Formula, Symmetry, Case, Theory, Remark, Result
bare Ru(0001) slab, -, "reaction Ru(EtCp)2 → C14H17Ru* + H* (by C-H scission; Ru(EtCp)2 = bis(ethylcyclopentadienyl)ruthenium) at a full inhibitor layer of butanal (bound by butanal → C4H7O* + ½ H2; 3.8 per nm²), less one molecule per cell,, surface cell area 1.57 nm²", rev-vdW-DF2//r2SCAN+rVV10, "not checked against measurements; the inhibitors move aside, over an unknown barrier", "ΔETS (vs. separated reactants) -0.26 eV; activation energy from the adsorbed state 0.56 eV; ΔETS = ETS(with inhibitor) − ETS(without inhibitor), best site on each surface 1.58 eV; final-state energy with products adsorbed, relative to reactants at infinite separation -0.95 eV"
"methylated a-SiO2 slab modeling SiOCH, bearing 2.8 Si-CH3 groups and 1.4 OH groups per nm²", -, "reaction O-H* + SiMe2(NMe2)2 → O-SiMe2(NMe2)* + HNMe2 (SiMe2(NMe2)2 = bis(dimethylamino)dimethylsilane), surface cell area 1.45 nm²", ωB97M-V//r2SCAN+rVV10, r2SCAN+rVV10 missed its lab check on barriers; one patch of a glass that a learned potential made; the slab may have a lower form, activation energy from the adsorbed state 0.48 eV; ΔETS (vs. separated reactants) -0.42 eV
"a-InGaZnO4 (low density, 5.53 g/cc)", -, "O atom (bonded to 2 Ga and 1 Zn; 3.73 Å from the defect) at interstitial H (charge -1; as a hydroxyl; nearest metals Ga at 2.2 Å, Zn at 2.4 Å, In at 2.7 Å, Ga at 2.8 Å and Zn at 2.9 Å)", r2SCAN, "such values missed their lab check; a learned potential made the glass; metals trap two of the electrons, and in HSE06 such forms are almost never as stable as charge +1; includes a lasting rearrangement of the glass", ¹⁷O quadrupole coupling constant (C_Q) 4.97 MHz; quadrupolar asymmetry parameter ηQ 0.42
"amorphous mixed oxide of indium, gallium and zinc in the atomic proportions 1:1:2", -, "O atom (bonded to 1 In, 1 Ga and 2 Zn at 1.90 to 2.48 Å), pristine, quenched model 5", r2SCAN, such values missed their lab check; a learned potential made the glass, ¹⁷O quadrupole coupling constant (C_Q) 2.94 MHz; quadrupolar asymmetry parameter ηQ 0.69
HfZrO4, Pc, "N on O's site next to a vacancy of O, polar orthorhombic phase, Hf and Zr in alternate (001) planes, charge 0, spin 1/2, on the O site with 1 Hf and 2 Zr at a mean 2.11 Å and the O site with 2 Hf and 2 Zr at a mean 2.19 Å, about C1 symmetry, nucleus: O with 2 Zr at 2.06 to 2.13 Å and 1 Hf at 2.14 Å, 2.13 Å from the atom with the most spin", r2SCAN on HSE06 geometries, in a test radical the isotropic part was over 25% off the all-electron value, ¹⁷O Fermi contact term -9.65 MHz; electron–nuclear dipolar coupling constant T for ¹⁷O (A∥ = A_iso + 2T) -3.36 MHz
gas-phase reaction GeH3(iPr) → GeH2 + C3H8, -, -, ωB97M-V//PBE0-D3(BJ), not checked against measurements, "heat of reaction at 298 K (ΔH, negative if exothermic) 124.3 kJ mol⁻¹; ΔGr at 298 K and 1 bar 80 kJ mol⁻¹; ΔGr at 500 K and 1 bar 49 kJ mol⁻¹; ΔGr at 700 K and 1 bar 20 kJ mol⁻¹"
Co(0001) (clean surface), -, "O atom (bonded to H and C, and to Co of the surface) of intact adsorbed EtOH, surface coverage 1.19 nm⁻²", r2SCAN on r2SCAN+rVV10 geometries, -, "Bader effective charge of oxygen in the ground state -1.19 e; Bader charge on core-ionised O, counting the hole's positive charge -0.82 e; Bader electron gain ΔN of the adsorbate in response to core ionization (overestimates the transferred charge) 0.41"
"EtCOOH adsorbed on Si(100)-(2×1), with one OH and one H on each dimer, and every OH on the same side of the row", -, "coverage 0.85 per nm², reacted: 1 of its O on 1 Si, 1 of its C on 1 Si, inserted into a surface bond, and in the surface 1 Si-Si bond opened", ωB97M-V//r2SCAN+rVV10, not checked against measurements; other products may be lower, reactive adsorption energy from the gas (negative if exothermic) -1.14 eV
"excess Co atom dissolved in methylated organosilicate (SiCOH), one –CH3 per Si", -, mean over the most stable site of each cell, r2SCAN, not checked against measurements; the glass is a bond-switching model, (+/2+) double donor level above the valence band 1.11 eV; (0/+) donor level above the valence band 3.53 eV; (−/0) acceptor level above the valence band 4.51 eV
SiH3 on the Si-terminated tetragonal MoSi2(112) surface at an initial O coverage of 7.3 atoms/nm², -, supercell area of 1.24 nm², rev-vdW-DF2, this method missed its lab check on clean surfaces; the surface itself rearranges; the layer rearranges into a lower form than its reference; the layer has a lower arrangement that the search missed; may include a further rebuilding of the surface, energy of formation from SiH4(g) and H2(g) -1.01 eV; adsorption energy penalty vs. the clean surface (positive = weaker binding) -0.22 eV
layer of adsorbed C5H7O2 on a Mo(110) slab, -, "1.12 nm² cell, acac: acetylacetonate", rev-vdW-DF2, -, Φ at 3.6 adsorbates per nm² 3.20 eV; average Bader charge per adsorbate at a coverage of 3.6 nm⁻² -1.63 e
amorphous Si3N4 with 4.3 NH2 and 4.3 NH per nm², -, "reaction N-H* + HfCl4 → N-HfCl3* + HCl at a full inhibitor layer of 1,2,4-triazole (bound by triazole + NH2* → C2H2N3* + NH3; 3.4 per nm²), 1.16 nm² cell", r2SCAN+rVV10, not checked against measurements; its edge-sharing tetrahedra may be unusually reactive; one patch of a glass that a learned potential made; the slab has a lower form, "ΔETS (vs. separated reactants) 0.42 eV; activation energy from the adsorbed state 2.05 eV; ΔETS = ETS(with inhibitor) − ETS(without inhibitor), best site on each surface 1.71 eV; final-state energy with products adsorbed, relative to reactants at infinite separation -0.10 eV; E(separated products) − E(separated reactants) 0.26 eV"
"hydroxylated monoclinic ZrO2(-111), with 4.5 bridging OH per nm²", -, "reaction [C4H9S]* + MoCl5 → Cl* + [C4H9S]MoCl4 at a full inhibitor layer of butanethiol (bound by BuSH + OH* → C4H9S* + H2O; 3.0 per nm²), 1.33 nm² cell", optB88-vdW//r2SCAN+rVV10, not checked against measurements; in the adsorbed product the ligand only bridges to the surface, "final-state energy with products adsorbed, relative to reactants at infinite separation -2.21 eV"
gaseous HfCl3(Me-amd), -, "name: trichloro(N,N'-dimethylacetamidinato)hafnium", ωB97M-V//ωB97X-D3(BJ), -, carbon 2p content of the orbital containing the added electron in the relaxed negative ion 44 %; nitrogen 2p content of the orbital containing the added electron in the relaxed negative ion 20 %; hafnium 5d content of the orbital containing the added electron in the relaxed negative ion 11 %; hydrogen 1s content of the orbital containing the added electron in the relaxed negative ion 9 %; carbon 2s content of the orbital containing the added electron in the relaxed negative ion 5 %; contribution from outside the free atoms' occupied shells to the extra electron's orbital in the optimised anion 8 %
clean surface of amorphous HfO2, -, "etch step SOCl2(g) → Cl (on 1 Hf) + SOCl (on 1 Hf and 1 O) (SOCl2 breaking its S-Cl bond), 1.19 nm² supercell", r2SCAN+rVV10, one patch of a glass that a learned potential made, qTS(Hf) of the reacting atom (Bader) 2.66 e; qTS(O) of the reacting atom (Bader) -1.22 e; qTS(S) of the reacting atom (Bader) 1.84 e; qTS(Cl) of the reacting atom (Bader) -0.38 e